Crystal; Space group; Method; Result
C15H17N3; P-1, no. 2; r2SCAN+rVV10; "closest H–N contact distance 1.02 Å; closest C–H contact distance 1.08 Å; closest C–N contact distance 1.30 Å; C–C nearest-neighbor distance 1.39 Å; N–N nearest-neighbor distance 1.43 Å"
Pd2Pt2Y7; Imm2, no. 44; r2SCAN; "closest Y–Pd contact distance 2.85 Å; closest Y–Pt contact distance 2.85 Å"
Ga5Ni6; C2/m, no. 12; r2SCAN; "closest Ni–Ga contact distance 2.35 Å; Ni–Ni nearest-neighbor distance 2.46 Å"
Fe3O24P6Sn2Ti; R3, no. 146; r2SCAN+U; "closest P–O contact distance 1.52 Å; closest Fe–O contact distance 1.90 Å; closest Ti–O contact distance 1.92 Å; closest Sn–O contact distance 2.24 Å"